Al2BN3 (P6_3mc) | DFT-r2SCAN | m_e* 0.49 m_e